First-principles data

Within r2SCAN meta-GGA, O at the Cu(111)/Ti(0001) coincidence interface (solute coverage 1 atom per 0.66 nm², 4:3 coincidence cell, 30° rotation, Ti strained -0.6% and -0.6%) (remark: not checked against measurements; an idealized interface, with no sites tried inside the Ti; the conductor would break within itself first) is found to have a ΔEFS of an interstitial solute, bulk Cu site to Cu fracture surface (negative if bound) of -1.86 eV.
Within r2SCAN meta-GGA, the fcc Cu Σ13 (510)[001] symmetric tilt grain boundary containing C (solute coverage of one atom per 0.98 nm²) (remark: not checked against measurements) is found to have a surface segregation energy from an interstitial site in bulk Cu, solute at its most stable site on either fracture surface (negative if bound) of -1.13 eV.
C segregant at the Ti-terminated Cu(111)/TiN(111) coincidence interface (solute coverage 1 atom per 0.66 nm², 4:3 coincidence cell, 30° rotation, TiN strained -2.4% and -2.4%) was studied in r2SCAN meta-GGA (remark: not checked against measurements; an idealized interface, with no sites tried inside the TiN; the conductor would break within itself first), where its ΔEFS of an interstitial solute, bulk Cu site to Cu fracture surface (negative if bound) equals -0.28 eV.
Within r2SCAN meta-GGA, O at the Cu(111)/Ta₂N(0001) coincidence interface (trigonal Ta₂N, Ta-terminated) (solute coverage 1 atom per 0.72 nm², 13:9 coincidence cell, 13.9° rotation, Ta₂N strained -1.2% and -1.2%) (remark: not checked against measurements; an idealized interface, with no sites tried inside the Ta2N; the conductor would break within itself first) is found to have a free-surface segregation energy (interstitial, bulk Cu reference, solute on the Ta₂N fracture face, negative = binding) of -5.28 eV.